DFT results

Crystal  System  Functional  Remark  Electric quadrupole coupling constant C_Q of the O-17 nucleus [MHz]  EFG asymmetry parameter η
melt-quenched amorphous InGaZnO4 (quench rate 3 K/ps)  O atom (bonded to 2 In and 1 Ga; 3.45 Å from the defect) at an O vacancy (charge 0; the missing O was bonded to 3 Ga; nearest metals Ga at 1.7 Å, Ga at 1.9 Å, Ga at 2.4 Å, Ga at 2.8 Å and Zn at 3.3 Å)  r2SCAN  such values missed their lab check; a learned potential made the glass  -4.89  0.69